DFT results

compound & space group & case & method & remark & specific surface energy [J/m²] \\
\hline
(211) Er3Cu3Sb4 surface & I-43d & same facet, different termination & r²SCAN+rVV10 & may be polar & 1.38 \\
Y3N2 & R-3m & (01-15) surface & r²SCAN+rVV10 & - & 1.22 \\
(100) Ba3Te4O11 surface & P-1 & - & r²SCAN+rVV10 & - & 0.51 \\
(11-23) Na2AgIn2 surface & R-3m & - & DFT-r2SCAN & - & 0.36 \\
(111) CuAlSnS4 surface & P4122 & - & r²SCAN+rVV10 & may be polar & 0.81 \\
(101) Hg8Cd3CrTe12 surface & P1 & - & r²SCAN+rVV10 & - & 0.34 \\
(0001) Hf3Ga3C5 surface & P63/mmc & - & DFT-r2SCAN & - & 0.80 \\
(010) Ni5Al3 surface & Cmmm & without spin polarization & DFT-r2SCAN & - & 2.25 \\
(310) cubic lead titanium oxide surface & - & - & DFT-r2SCAN & - & 0.91 \\
(100) Nb6OsPt surface & Pm-3 & - & DFT-r2SCAN & - & 2.71 \\
(11-1) Sr15ZnCo8Nb8O48 surface & P1 & without spin polarization & r²SCAN+U & - & 1.32 \\
LiCuInGaTe4 & I-4 & (100) surface & r²SCAN+rVV10 & - & 0.72 \\
(118) CuGa7As6Te2 surface & P-4m2 & - & DFT-r2SCAN & - & 0.60 \\
(001) Hf3C2 surface & Fddd & - & DFT-r2SCAN & - & 2.77 \\
BeSnP2 & I-42d & (116) surface & DFT-r2SCAN & - & 1.07 \\
(100) B2 LuCd surface & - & - & DFT-r2SCAN & - & 1.34 \\
(110) KAu4Sn2 surface & I-4c2 & - & DFT-r2SCAN & - & 0.46 \\
Bi3FeNb12O36 & P1 & (10-2) surface & DFT-r2SCAN & may be polar & 0.76 \\
(11-1) M'-lutetium tantalate surface & P2/c & - & DFT-r2SCAN & - & 1.03 \\
(110) HfCuGeAs surface & P4/nmm & - & DFT-r2SCAN & - & 1.36 \\
(10-11) YPd6Ga4 surface & P-6m2 & - & DFT-r2SCAN & - & 1.40 \\
(100) Sr2ZnUO6 surface & P21/c & - & DFT-r2SCAN & perhaps lowered by a distortion & 0.90 \\
(20-1) Ti4GeSi7 surface & P-1 & - & r²SCAN+rVV10 & - & 1.79 \\
(213) ZrRhCu2 surface & I4/mmm & - & r²SCAN+rVV10 & - & 2.34 \\
(110) Ni5ZnGa2 surface & Cmmm & without spin polarization & DFT-r2SCAN & - & 1.97 \\
Y15MoAu16 & Fm-3m & (110) surface & DFT-r2SCAN & - & 1.07 \\
(001) Ti3SiC surface & Cmcm & - & DFT-r2SCAN & - & 2.46 \\
(110) Sr24Hf6O35Se surface & P1 & - & DFT-r2SCAN & - & 0.94 \\
(110) MnSb3 surface & Im-3 & - & DFT-r2SCAN & - & 0.54 \\
(332) PaZrCo surface & P4/mbm & without spin polarization & DFT-r2SCAN & - & 1.76 \\
(10-10) Nb4Ru surface & R-3m & - & DFT-r2SCAN & - & 2.69 \\
Ag24S8ClF7 & R3 & (11-20) surface & DFT-r2SCAN & may be polar & 0.34 \\